| Compound | Symmetry | System | Functional | Remark | ¹⁹F isotropic hyperfine interaction A_iso [MHz] | Anisotropic ¹⁹F hyperfine constant b (A∥ = a + 2b) [MHz] |
|---|---|---|---|---|---|---|
| InGaZnO4 | P2/m | interstitial F next to interstitial F, Ga and Zn ordered in rows, charge -1, spin 1/2, about Cs symmetry, nucleus: F with 1 Ga at 1.89 Å and 1 Zn at 1.99 Å, part of the defect, 2.61 Å from the atom with the most spin, mean of 2 alike | PBEsol on HSE06 geometries | this charge is never the stable one; in a test radical the isotropic part was over 25% off the all-electron value | -9.23 | 12.5 |
| diamond cubic Si | - | (F(i) + C(i)) complex, charge 0, spin 1/2, about Cs symmetry, nucleus: F with 1 Si at 1.66 Å, part of the defect, 2.7 Å from the atom with the most spin | PBEsol on HSE06 geometries | sensitive to the k-mesh; rough, as it's sensitive to the k-mesh; in a test radical the isotropic part was over 25% off the all-electron value | -3.32 | 0.71 |